Task: estimate the PET-OMAD-S (machine-learned potential) result for Al2ZnSnN4 [Pm, No. 6].
Answer: shear modulus (Hill average) 83.88 GPa, Young's modulus (Hill average) 215.6 GPa, Poisson's ratio (Hill average) 0.285, longitudinal speed of sound in a polycrystal 7.385 km/s, transverse speed of sound in a polycrystal 4.046 km/s and elastic Debye temperature 588.1 K

Q: What does SevenNet-0 (machine-learned potential) give for ZrMn6GaSi5 [P-6m2, No. 187]?
A: The shear modulus (Hill average) is 55.81 GPa, the Young's modulus (Hill average) is 151.3 GPa, the elastic constant C11 is 220.1 GPa, the elastic constant C12 is 142.1 GPa, the elastic constant C13 is 119.5 GPa and the elastic constant C33 is 406.5 GPa.

Q: What does PET-OMat-S (machine-learned potential) give for LiLuNiGe [F-43m]?
A: The shear modulus (Hill average) is 53.89 GPa, the Young's modulus (Hill average) is 135.6 GPa, the elastic constant C11 is 155.4 GPa, the elastic constant C12 is 62.25 GPa, the elastic constant C44 is 59.39 GPa and the Poisson's ratio (Hill average) is 0.258.

Task: estimate the rVV10 result for BaSbSe2F [P21/c, No. 14].
Answer: shear modulus (Hill average) 8.61 GPa, Young's modulus (Hill average) 23.41 GPa and Poisson's ratio (Hill average) 0.360

Q: What does MACE-MPA-0 (machine-learned potential) give for Li5IrO4 [C2/m]?
A: The shear modulus (Hill average) is 38.05 GPa, the Young's modulus (Hill average) is 96.91 GPa, the Poisson's ratio (Hill average) is 0.274, the longitudinal speed of sound in a polycrystal is 5.164 km/s, the transverse speed of sound in a polycrystal is 2.883 km/s and the elastic Debye temperature is 435.6 K.

Task: estimate the PBEsol result for Al5As4Sb [I-4, No. 82].
Answer: shear modulus (Hill average) 36.79 GPa, Young's modulus (Hill average) 93.51 GPa, elastic constant C11 109.5 GPa, elastic constant C12 43.12 GPa and elastic constant C13 51.30 GPa

Task: estimate the PBEsol result for Ir7Zn [Fm-3m].
Answer: shear modulus (Hill average) 181.7 GPa, Young's modulus (Hill average) 464.4 GPa, elastic constant C11 510.4 GPa, elastic constant C12 267.3 GPa, elastic constant C44 237.9 GPa and Poisson's ratio (Hill average) 0.278

Task: estimate the PBEsol result for In4B3P6Sb [R3m, No. 160].
Answer: shear modulus (Hill average) 40.14 GPa, Young's modulus (Hill average) 103.3 GPa, elastic constant C11 122.8 GPa, elastic constant C12 51.95 GPa, elastic constant C13 47.44 GPa and elastic constant C33 203.3 GPa

Q: What does EAM (force field) give for Fe4CoPt3 [P4/mmm]?
A: The shear modulus (Hill average) is 38.63 GPa, the Young's modulus (Hill average) is 107.3 GPa, the elastic constant C11 is 295.1 GPa, the elastic constant C12 is 149.1 GPa, the elastic constant C13 is 186.1 GPa and the elastic constant C33 is 163.1 GPa.

Task: estimate the SevenNet-l3i5 (machine-learned potential) result for HfZrTi2Si8 [Pm, No. 6].
Answer: shear modulus (Hill average) 72.35 GPa, Young's modulus (Hill average) 183.5 GPa, Poisson's ratio (Hill average) 0.268, longitudinal speed of sound in a polycrystal 6.583 km/s, transverse speed of sound in a polycrystal 3.706 km/s and elastic Debye temperature 492.3 K

Q: What does MACE-MPA-0 (machine-learned potential) give for Ge4Sn2S3Se3 [Cm, No. 8] (remark: doubtful: it relaxed to a cell whose proportions differ from the given one's by over 8%)?
A: The shear modulus (Hill average) is 12.19 GPa, the Young's modulus (Hill average) is 31.22 GPa, the Poisson's ratio (Hill average) is 0.281, the longitudinal speed of sound in a polycrystal is 2.852 km/s, the transverse speed of sound in a polycrystal is 1.575 km/s and the elastic Debye temperature is 180.5 K.

Q: What does SevenNet-l3i5 (machine-learned potential) give for Y2GeC [P63/mmc, No. 194]?
A: The shear modulus (Hill average) is 43.41 GPa, the Young's modulus (Hill average) is 110.4 GPa, the elastic constant C11 is 135.0 GPa, the elastic constant C12 is 69.35 GPa, the elastic constant C13 is 43.66 GPa and the elastic constant C33 is 143.9 GPa.

Task: estimate the SevenNet-l3i5 (machine-learned potential) result for NiPt2PdSi4 [Pm, No. 6].
Answer: shear modulus (Hill average) 38.18 GPa, Young's modulus (Hill average) 106.0 GPa, Poisson's ratio (Hill average) 0.389, longitudinal speed of sound in a polycrystal 4.685 km/s, transverse speed of sound in a polycrystal 1.999 km/s and elastic Debye temperature 275.9 K

Task: estimate the PET-OMAD-S (machine-learned potential) result for NbMo15 [Pm-3m, No. 221].
Answer: shear modulus (Hill average) 89.47 GPa, Young's modulus (Hill average) 240.0 GPa, elastic constant C11 416.6 GPa, elastic constant C12 169.3 GPa, elastic constant C44 71.89 GPa and Poisson's ratio (Hill average) 0.341

Q: What does MACE-MPA-0 (machine-learned potential) give for CdZr3S [Cmcm, No. 63]?
A: The shear modulus (Hill average) is 38.83 GPa, the Young's modulus (Hill average) is 104.2 GPa, the Poisson's ratio (Hill average) is 0.342, the longitudinal speed of sound in a polycrystal is 4.963 km/s, the transverse speed of sound in a polycrystal is 2.430 km/s and the elastic Debye temperature is 293.9 K.

Q: What does PET-OMAD-S (machine-learned potential) give for LiBa2AgAs2 [P-6m2, No. 187]?
A: The shear modulus (Hill average) is 28.30 GPa, the Young's modulus (Hill average) is 69.59 GPa, the elastic constant C11 is 91.99 GPa, the elastic constant C12 is 24.97 GPa, the elastic constant C13 is 25.93 GPa and the elastic constant C33 is 57.34 GPa.

Q: What does rVV10 give for C10H8BCl2N2 [P-1, No. 2]?
A: The shear modulus (Hill average) is 5.68 GPa, the Young's modulus (Hill average) is 15.08 GPa and the Poisson's ratio (Hill average) is 0.327.

Task: estimate the PET-MAD-S 1.6 (machine-learned potential) result for Ta5Ag3 [Cmm2, No. 35].
Answer: shear modulus (Hill average) 38.68 GPa, Young's modulus (Hill average) 106.4 GPa, Poisson's ratio (Hill average) 0.376, longitudinal speed of sound in a polycrystal 3.677 km/s, transverse speed of sound in a polycrystal 1.639 km/s and elastic Debye temperature 211.2 K

Task: estimate the PET-OMat-S (machine-learned potential) result for CdHg3STe3 [Amm2, No. 38].
Answer: shear modulus (Hill average) 12.66 GPa, Young's modulus (Hill average) 33.99 GPa, Poisson's ratio (Hill average) 0.342, longitudinal speed of sound in a polycrystal 2.778 km/s, transverse speed of sound in a polycrystal 1.360 km/s and elastic Debye temperature 140.1 K

Task: estimate the PBEsol result for HgZnSSe [P63mc, No. 186].
Answer: shear modulus (Hill average) 20.91 GPa, Young's modulus (Hill average) 56.41 GPa, elastic constant C11 89.27 GPa, elastic constant C12 50.80 GPa and elastic constant C13 42.87 GPa

Q: What does SevenNet-l3i5 (machine-learned potential) give for Y2SnC [P63/mmc, No. 194]?
A: The shear modulus (Hill average) is 43.20 GPa, the Young's modulus (Hill average) is 110.8 GPa, the elastic constant C11 is 140.3 GPa, the elastic constant C12 is 66.18 GPa, the elastic constant C13 is 46.99 GPa and the elastic constant C33 is 160.1 GPa.

Task: estimate the SevenNet-0 (machine-learned potential) result for LaPd5 [F-43m, No. 216] (constrained to the LaCu5 lattice).
Answer: shear modulus (Hill average) 61.34 GPa, Young's modulus (Hill average) 170.7 GPa, elastic constant C11 311.9 GPa, elastic constant C12 237.9 GPa, elastic constant C44 86.04 GPa and Poisson's ratio (Hill average) 0.392

Q: What does MACE-MPA-0 (machine-learned potential) give for CoNi2Zn [P4mm]?
A: The shear modulus (Hill average) is 75.05 GPa, the Young's modulus (Hill average) is 196.9 GPa, the elastic constant C11 is 292.7 GPa, the elastic constant C12 is 76.70 GPa, the elastic constant C13 is 152.9 GPa and the elastic constant C33 is 220.0 GPa.

Task: estimate the Stillinger-Weber (force field) result for Hg5SeTe4 [I-4m2, No. 119].
Answer: shear modulus (Hill average) 15.04 GPa, Young's modulus (Hill average) 40.51 GPa, elastic constant C11 65.96 GPa, elastic constant C12 29.48 GPa, elastic constant C13 36.50 GPa and elastic constant C33 58.80 GPa

Task: estimate the SevenNet-l3i5 (machine-learned potential) result for CsCrAs2S7 [C2, No. 5] (remark: not the ground state).
Answer: shear modulus (Hill average) 6.43 GPa, Young's modulus (Hill average) 16.16 GPa, Poisson's ratio (Hill average) 0.257, longitudinal speed of sound in a polycrystal 2.634 km/s, transverse speed of sound in a polycrystal 1.505 km/s and elastic Debye temperature 160.7 K

Q: What does r2SCAN give for LaCdPSe [R-3m, No. 166]?
A: The shear modulus (Hill average) is 14.46 GPa, the Young's modulus (Hill average) is 37.03 GPa, the elastic constant C11 is 87.80 GPa, the elastic constant C12 is 31.79 GPa and the elastic constant C13 is 16.80 GPa.

Task: estimate the PET-OMat-S (machine-learned potential) result for Sc2Zn2SiGe [P-6m2, No. 187].
Answer: shear modulus (Hill average) 49.61 GPa, Young's modulus (Hill average) 124.8 GPa, elastic constant C11 174.3 GPa, elastic constant C12 63.61 GPa, elastic constant C13 66.06 GPa and elastic constant C33 84.75 GPa

Q: What does PBEsol give for MgHgSn2As4 [I-4, No. 82]?
A: The shear modulus (Hill average) is 22.03 GPa, the Young's modulus (Hill average) is 58.05 GPa, the elastic constant C11 is 71.83 GPa, the elastic constant C12 is 44.44 GPa, the elastic constant C13 is 43.42 GPa and the elastic constant C33 is 70.73 GPa.

Task: estimate the r2SCAN result for LuCuO2 [P63/mmc, No. 194].
Answer: shear modulus (Hill average) 40.43 GPa, Young's modulus (Hill average) 110.6 GPa, elastic constant C11 209.0 GPa, elastic constant C12 71.11 GPa and elastic constant C13 101.2 GPa

Q: What does PET-OMat-S (machine-learned potential) give for ScPtNiCu [Pmmm, No. 47]?
A: The shear modulus (Hill average) is 66.84 GPa, the Young's modulus (Hill average) is 174.8 GPa, the Poisson's ratio (Hill average) is 0.308, the longitudinal speed of sound in a polycrystal is 4.777 km/s, the transverse speed of sound in a polycrystal is 2.517 km/s and the elastic Debye temperature is 345.6 K.

Q: What does SevenNet-l3i5 (machine-learned potential) give for Mg2Cu2Ga3 [C2/m, No. 12]?
A: The shear modulus (Hill average) is 15.79 GPa, the Young's modulus (Hill average) is 43.93 GPa, the Poisson's ratio (Hill average) is 0.391, the longitudinal speed of sound in a polycrystal is 3.999 km/s, the transverse speed of sound in a polycrystal is 1.693 km/s and the elastic Debye temperature is 223.6 K.

Q: What does MACE-MPA-0 (machine-learned potential) give for Nb2TiZr2N5 [R3m]?
A: The shear modulus (Hill average) is 104.6 GPa, the Young's modulus (Hill average) is 278.4 GPa, the elastic constant C11 is 403.2 GPa, the elastic constant C12 is 194.0 GPa, the elastic constant C13 is 225.0 GPa and the elastic constant C33 is 365.9 GPa.